Calculated properties

compound, space group, case, functional, remark, result
Y₂CuGa, P4/mmm, -, HISS, -, N(E) within ~0.2 eV of E_F 0.483 states/eV per atom; Fermi velocity averaged over the Fermi surface 4.914 10⁵ m/s
Na₂CaSiSe₄, I4̄2m, -, r2SCAN meta-GGA, -, min. optical phonon freq. at Γ (imag. as negative) 62.57 1/cm; direction-averaged optical dielectric constant 5.061; isotropically averaged refractive index n(λ → ∞) 2.250; signed birefringence (n_ε − n_ω) 0.061
Mg₂In₂S₂Se₃, P3̄m1, -, DFT-LDA, -, min. optical phonon freq. at Γ (imag. as negative) 26.59 1/cm
Tl₂Pb₂S₃, C2/m, -, r²SCAN+rVV10, -, effective mass of electrons 0.21 m0
ZrTi2Ni3Si3, P3m1, -, PET-OMat-S (machine-learned potential), -, V/N 15.1 Å³ per atom
Ba₂Cu₃S₅, Cmmm, +1% isotropic strain within the (001) plane, GGA-PBEsol, -, V/N 23.3 Å³ per atom
Be₃Hg₂ZnS₆, P3m1, -, HISS+SOC, -, calculated band gap 1.80 eV
ordered PbS₀.₅Se₀.₂₅Te₀.₂₅, P4mm, "+4.5% strain along [100], no Poisson relaxation", rev-vdW-DF2, -, strain-induced change in total energy 13.80 meV atom⁻¹; uniaxial tensile stress (negative in compression) 3.082 GPa
YNi₂Si₂, I4/mmm, -2% isotropic strain within the (110) plane, r²SCAN+SOC, -, N(E) within ~0.2 eV of E_F 0.552 states/eV per atom; strain-induced change in total energy 9.173 meV atom⁻¹; average in-plane stress (tensile positive) -4.972 GPa
Ta₅Cu, Cmmm, -, MACE-MPA-0 (machine-learned potential), -, bulk modulus 190 GPa
Ti₂S, P6₃/mmc, same cell size and shape as Ti₂Se, GGA-PBEsol, without LO-TO splitting, maximum zone-center phonon frequency (no LO-TO splitting) 303 1/cm
Ba₂LuAsO₆, Fm3̄m, -, DFT-LDA, doubtful: it includes the strain energy of another functional's geometry, enthalpy of formation -3.03 eV atom⁻¹